- tetragonal ThNiSi (space group I41md): BEEF-vdW total magnetic moment per atom 0.00 Bohr magnetons per atom
- orthorhombic LaCo5H3 (space group Amm2): r²SCAN total magnetic moment per atom 0.91 Bohr magnetons per atom
- orthorhombic CaB2O4 (space group Ama2): r²SCAN total magnetic moment per atom 0.00 Bohr magnetons per atom
- Ga2SnGe2Te3 (space group R3m): r2SCAN+rVV10 total magnetic moment per atom 0.00 Bohr magnetons per atom
- orthorhombic NiCoMnO4 (space group Imma): r2SCAN+U total magnetic moment per atom 0.14 Bohr magnetons per atom
- rhombohedral RbLuO2 (space group R-3m): HSE06 total magnetic moment per atom 0.00 Bohr magnetons per atom
- triclinic (C2H6SBr)2(TeBr6) (space group P-1): rev-vdW-DF2 total magnetic moment per atom 0.00 Bohr magnetons per atom
- orthorhombic TlLa2CuSe4 (space group Cmcm): r²SCAN total magnetic moment per atom 0.00 Bohr magnetons per atom
- orthorhombic Sc2RhIr4AlB2 (space group Cmmm): r²SCAN total magnetic moment per atom 0.00 Bohr magnetons per atom
- tetragonal K2SrWO5 (space group P4mm): r²SCAN total magnetic moment per atom 0.00 Bohr magnetons per atom
- K2CuSb (space group Cmcm): r2SCAN+rVV10 total magnetic moment per atom 0.00 Bohr magnetons per atom
- hexagonal HfPdAl (space group P-62c): r²SCAN total magnetic moment per atom 0.00 Bohr magnetons per atom
- tetragonal EuClF (space group P4/nmm): r2SCAN+rVV10 (remark: the magnetic order is undecided) total magnetic moment per atom 2.33 Bohr magnetons per atom
- MnNi2Zn2 (space group P2/m): r²SCAN total magnetic moment per atom 0.00 Bohr magnetons per atom
- LiBaCa (space group P63/mmc): r²SCAN total magnetic moment per atom 0.24 Bohr magnetons per atom
- monoclinic RbLiZn3O4 (space group Cm): r2SCANh total magnetic moment per atom 0.00 Bohr magnetons per atom
- cubic Ta2Co (space group Fd-3m): r²SCAN (remark: the magnetic order is undecided) total magnetic moment per atom 0.57 Bohr magnetons per atom
- orthorhombic MnF3 (space group Cmmm): r2SCAN+U total magnetic moment per atom 1.00 Bohr magnetons per atom
- Cs2Co2O5 (space group R32): r2SCAN+U+rVV10 total magnetic moment per atom 0.00 Bohr magnetons per atom
- orthorhombic Ta6Nb4W2Au3 (space group Cmmm): r²SCAN total magnetic moment per atom 0.00 Bohr magnetons per atom
- orthorhombic CsGdZnTe3 (space group Cmcm): r²SCAN total magnetic moment per atom 0.00 Bohr magnetons per atom
- hexagonal CaTc2 (space group P63/mmc): r²SCAN total magnetic moment per atom 0.00 Bohr magnetons per atom
- monoclinic VBr3 (space group C2/m): r2SCAN+U (remark: the magnetic order is undecided) total magnetic moment per atom 0.50 Bohr magnetons per atom
- tetragonal ErPdB4 (space group I4/mmm): r²SCAN (remark: 4f moments left out) total magnetic moment per atom 0.00 Bohr magnetons per atom
- tetragonal RbBF4 (space group I-4): HSE06 total magnetic moment per atom 0.00 Bohr magnetons per atom
- monoclinic SrNpF6 (space group P21/m): r²SCAN total magnetic moment per atom 0.00 Bohr magnetons per atom
- tetragonal RhIn3 (space group P42/mnm): r²SCAN total magnetic moment per atom 0.00 Bohr magnetons per atom
- triclinic LaTi(BO3)2 (space group P-1): r²SCAN total magnetic moment per atom 0.10 Bohr magnetons per atom
- tetragonal LiNi2FeO4 (space group I4/mmm): r²SCAN total magnetic moment per atom 0.00 Bohr magnetons per atom
- triclinic ArNiF4 (space group P-1): r2SCAN+rVV10 total magnetic moment per atom 0.17 Bohr magnetons per atom
- orthorhombic Ag2BaTe2 (space group Pnma): PBE total magnetic moment per atom 0.00 Bohr magnetons per atom
- orthorhombic BaIn2Te4 (space group Cccm): PBE total magnetic moment per atom 0.00 Bohr magnetons per atom